When Cu on Hf's site in HfZrO4 in P-1 (an ordered alloy) is calculated with DD-RSH-CAM, the distance between Cu and its nearest neighbor O in the +3 charge state is 1.83 Å, the distance of the Cu atom from the lattice site, charge +3 is 0.64 Å, the distance between Cu and its nearest neighbor O in the +1 charge state is 1.82 Å, the distance of the Cu atom from the lattice site, charge +1 is 0.77 Å, the distance between Cu and its nearest neighbor O in the -2 charge state is 1.91 Å and the distance of the Cu atom from the lattice site, charge -2 is 0.64 Å.
We ran r2SCAN on a substitutional Cu impurity at the Ge site (Cu_{Ge}) in tetragonal GeO2 (remark: this charge state isn't settled) and found that its distance between Cu and its nearest neighbor O in the +1 charge state is 1.89 Å, its distance of the Cu atom from the lattice site, charge +1 is 0.00 Å, its distance between Cu and its nearest neighbor O in the 0 charge state is 1.89 Å, its distance of the Cu atom from the lattice site, charge 0 is 0.00 Å, its distance between Cu and its nearest neighbor O in the -1 charge state is 1.94 Å and its distance of the Cu atom from the lattice site, charge -1 is 0.00 Å.
We ran HSE06 on an interstitial Cu atom (Cu_{i}) in HfO2 in Pca2_1 (remark: this charge state isn't settled) and found that its distance between Cu and its nearest neighbor O in the -3 charge state is 2.00 Å.
We ran HSE06 on a substitutional Cu impurity at the Sr site (Cu_{Sr}) in cubic SrTiO3 and found that its distance between Cu and its nearest neighbor O in the +1 charge state is 1.82 Å, its distance of the Cu atom from the lattice site, charge +1 is 1.49 Å, its distance between Cu and its nearest neighbor O in the 0 charge state is 1.95 Å, its distance of the Cu atom from the lattice site, charge 0 is 1.34 Å, its distance between Cu and its nearest neighbor O in the -1 charge state is 2.12 Å and its distance of the Cu atom from the lattice site, charge -1 is 0.79 Å.